DFT results

hexagonal AlB₃N₄ (P6₃mc, no. 186) was studied in r2SCAN meta-GGA, where its AlN–BN mixing energy (P63mc endmembers as reference) equals 224.7 meV/atom.

Within DFT (PBE), orthorhombic AlBN₂ (Pmc2₁, no. 26) is found to have an AlN–BN mixing energy (P63mc endmembers as reference) of 246.2 meV/atom.